Task: estimate the PET-OMat-S+D3(BJ) (machine-learned potential) result for ordered GaInTe2.5Se0.5 (Cm).
Answer: Voigt–Reuss–Hill shear modulus 11.03 GPa, VRH Young's modulus 29.33 GPa and Poisson's ratio (Hill) 0.330

Task: estimate the PET-OMat-S (machine-learned potential) result for Pt5Zn (P4/mmm).
Answer: Voigt–Reuss–Hill shear modulus 56.04 GPa, VRH Young's modulus 154.9 GPa, elastic stiffness c11 326.4 GPa, elastic stiffness c12 134.9 GPa, elastic stiffness c13 195.5 GPa and elastic stiffness c33 258.6 GPa

Task: estimate the DFT (PBEsol) result for Al4As3Bi (P-43m).
Answer: Voigt–Reuss–Hill shear modulus 33.97 GPa, VRH Young's modulus 86.38 GPa, elastic stiffness c11 93.91 GPa, elastic stiffness c12 47.49 GPa and elastic stiffness c44 43.85 GPa

Q: What does PET-MAD-S 1.6 (machine-learned potential) give for SrLaAg2Sb2 (P-3m1)?
A: The Voigt–Reuss–Hill shear modulus is 26.52 GPa, the VRH Young's modulus is 67.18 GPa, the elastic stiffness c11 is 99.73 GPa, the elastic stiffness c12 is 42.06 GPa, the elastic stiffness c13 is 30.35 GPa and the elastic stiffness c33 is 53.18 GPa.

Q: What does MACE-MPA-0 (machine-learned potential) give for Pt2CuZn5 (I4/mmm)?
A: The Voigt–Reuss–Hill shear modulus is 43.27 GPa, the VRH Young's modulus is 117.2 GPa, the elastic stiffness c11 is 202.1 GPa, the elastic stiffness c12 is 86.14 GPa, the elastic stiffness c13 is 117.6 GPa and the elastic stiffness c33 is 159.9 GPa.

Task: estimate the MACE-MPA-0+D3(BJ) (machine-learned potential) result for ordered In0.75Ga0.25Te (R3m).
Answer: Voigt–Reuss–Hill shear modulus 12.33 GPa, VRH Young's modulus 30.46 GPa, elastic stiffness c11 53.04 GPa, elastic stiffness c12 18.80 GPa, elastic stiffness c13 7.57 GPa and elastic stiffness c33 20.91 GPa

Q: What does PET-OMat-S (machine-learned potential) give for Ti2ZrRh (P4/mmm)?
A: The Voigt–Reuss–Hill shear modulus is 47.67 GPa, the VRH Young's modulus is 126.5 GPa, the elastic stiffness c11 is 171.8 GPa, the elastic stiffness c12 is 116.9 GPa, the elastic stiffness c13 is 85.45 GPa and the elastic stiffness c33 is 181.2 GPa.

Task: estimate the SevenNet-l3i5 (machine-learned potential) result for ScTiCu2 (Pmma) (remark: doubtful).
Answer: Voigt–Reuss–Hill shear modulus 37.63 GPa, VRH Young's modulus 101.5 GPa, Poisson's ratio (Hill) 0.349, longitudinal wave velocity of the polycrystalline aggregate 5.332 km/s, shear sound speed (polycrystalline) 2.568 km/s and ΘD (elastic) 341.1 K

Task: estimate the DFT (PBEsol) result for In2Al4AsP3Sb2 (C2).
Answer: Voigt–Reuss–Hill shear modulus 32.19 GPa, VRH Young's modulus 83.03 GPa, highest phonon frequency at q = 0 for the cell used in the calculation 389.8 cm^-1, mixing energy relative to InAl2P2Sb and InAl2As2Sb in the Imm2 structure 0.151 meV per atom, Poisson's ratio (Hill) 0.290 and empirically predicted hardness HV 4.860 GPa

Q: What does DFT (PBEsol) give for Sr2AgGa (P4/mmm)?
A: The Voigt–Reuss–Hill shear modulus is 18.34 GPa, the VRH Young's modulus is 46.49 GPa, the elastic stiffness c11 is 50.73 GPa, the elastic stiffness c12 is 21.78 GPa, the elastic stiffness c13 is 26.94 GPa and the elastic stiffness c33 is 46.97 GPa.

Q: What does Stillinger-Weber (force field) give for ordered HgSe0.2Te0.8 (R3m)?
A: The Voigt–Reuss–Hill shear modulus is 15.06 GPa, the VRH Young's modulus is 40.55 GPa, the elastic stiffness c11 is 66.15 GPa, the elastic stiffness c12 is 34.22 GPa, the elastic stiffness c13 is 31.62 GPa and the elastic stiffness c33 is 68.29 GPa.

Q: What does PET-OMAD-S (machine-learned potential) give for ordered Ti3In0.5Ga0.5N (Fm-3m)?
A: The Voigt–Reuss–Hill shear modulus is 46.83 GPa, the VRH Young's modulus is 127.3 GPa, the highest phonon frequency at q = 0 for the cell used in the calculation is 642.9 cm^-1, the Poisson's ratio (Hill) is 0.359, the longitudinal wave velocity of the polycrystalline aggregate is 5.963 km/s and the shear sound speed (polycrystalline) is 2.797 km/s.

Task: estimate the MACE-MPA-0 (machine-learned potential) result for Y4AgIn (P4/mmm).
Answer: Voigt–Reuss–Hill shear modulus 24.36 GPa, VRH Young's modulus 62.87 GPa, elastic stiffness c11 76.85 GPa, elastic stiffness c12 24.78 GPa, elastic stiffness c13 44.13 GPa and elastic stiffness c33 73.29 GPa

Q: What does DFT (PBEsol) give for Nb4SiCN2 (Pmm2)?
A: The Voigt–Reuss–Hill shear modulus is 106.2 GPa, the VRH Young's modulus is 279.2 GPa, the Poisson's ratio (Hill) is 0.315, the longitudinal wave velocity of the polycrystalline aggregate is 7.271 km/s, the shear sound speed (polycrystalline) is 3.781 km/s and the ΘD (elastic) is 545.9 K.

Q: What does DFT (PBEsol) give for CuAl2SbSe2 (I-4m2)?
A: The Voigt–Reuss–Hill shear modulus is 27.71 GPa, the VRH Young's modulus is 72.69 GPa, the elastic stiffness c11 is 112.2 GPa, the elastic stiffness c12 is 30.66 GPa, the elastic stiffness c13 is 51.89 GPa and the elastic stiffness c33 is 86.22 GPa.

Q: What does PET-OMAD-S (machine-learned potential) give for ordered Hg0.5Zn0.5S0.75Se0.25 (R3m)?
A: The Voigt–Reuss–Hill shear modulus is 21.16 GPa, the VRH Young's modulus is 57.02 GPa, the elastic stiffness c11 is 92.04 GPa, the elastic stiffness c12 is 44.59 GPa, the elastic stiffness c13 is 43.59 GPa and the elastic stiffness c33 is 114.4 GPa.

Q: What does BEEF-vdW give for InAl2AsSb2 (P3m1)?
A: The Voigt–Reuss–Hill shear modulus is 25.52 GPa, the VRH Young's modulus is 64.69 GPa, the elastic stiffness c11 is 82.77 GPa, the elastic stiffness c12 is 29.86 GPa, the elastic stiffness c13 is 24.52 GPa and the elastic stiffness c33 is 94.25 GPa.

When TaN (ε, P-62m) is measured, the Young's modulus is 575.65 GPa (293 K).
Q: What does PET-OMAD-S (machine-learned potential) give for theta-TaN (P-6m2)?
A: The Voigt–Reuss–Hill shear modulus is 200.3 GPa, the VRH Young's modulus is 495.6 GPa, the elastic stiffness c11 is 564.3 GPa, the elastic stiffness c12 is 181.1 GPa, the elastic stiffness c13 is 160.4 GPa and the elastic stiffness c33 is 706.5 GPa.

Task: estimate the PET-MAD-S 1.6+D3(BJ) (machine-learned potential) result for In6P4SbAs (Cm).
Answer: Voigt–Reuss–Hill shear modulus 26.51 GPa, VRH Young's modulus 69.40 GPa, highest phonon frequency at q = 0 for the cell used in the calculation 325.7 cm^-1, mixing energy relative to In3P2As and In3P2Sb in the Cm structure 2.089 meV per atom, Poisson's ratio (Hill) 0.309 and empirically predicted hardness HV 4.003 GPa

Task: estimate the MACE-MPA-0 (machine-learned potential) result for LaYPt2 (Amm2).
Answer: Voigt–Reuss–Hill shear modulus 26.89 GPa, VRH Young's modulus 73.15 GPa, Poisson's ratio (Hill) 0.360, longitudinal wave velocity of the polycrystalline aggregate 3.399 km/s, shear sound speed (polycrystalline) 1.588 km/s and ΘD (elastic) 184.4 K

Task: estimate the DFT (LDA) result for CdZrSeO6 (P312).
Answer: Voigt–Reuss–Hill shear modulus 44.61 GPa, VRH Young's modulus 120.2 GPa, elastic stiffness c11 266.3 GPa, elastic stiffness c12 158.9 GPa and elastic stiffness c13 73.74 GPa

Q: What does DFT (r2SCAN) give for ordered In0.25Ga0.25Al0.5P (P-4m2)?
A: The Voigt–Reuss–Hill shear modulus is 47.82 GPa, the VRH Young's modulus is 120.7 GPa, the elastic stiffness c11 is 158.5 GPa, the elastic stiffness c12 is 32.65 GPa and the elastic stiffness c13 is 62.55 GPa.

Q: What does PET-OMAD-S (machine-learned potential) give for Ag2LiAsTe2Se2 (C2)?
A: The Voigt–Reuss–Hill shear modulus is 7.48 GPa, the VRH Young's modulus is 20.98 GPa, the highest phonon frequency at q = 0 for the cell used in the calculation is 419.8 cm^-1, the mixing energy relative to Ag2LiAsSe4 and Ag2LiAsTe4 in the I-4 structure is 4.653 meV per atom, the Poisson's ratio (Hill) is 0.403 and the longitudinal wave velocity of the polycrystalline aggregate is 2.894 km/s.

Q: What does PET-OMat-S (machine-learned potential) give for ordered Ba2GeSe0.5S3.5 (P1)?
A: The Voigt–Reuss–Hill shear modulus is 11.55 GPa, the VRH Young's modulus is 30.04 GPa, the Poisson's ratio (Hill) is 0.300, the longitudinal wave velocity of the polycrystalline aggregate is 3.173 km/s, the shear sound speed (polycrystalline) is 1.696 km/s and the ΘD (elastic) is 182.6 K.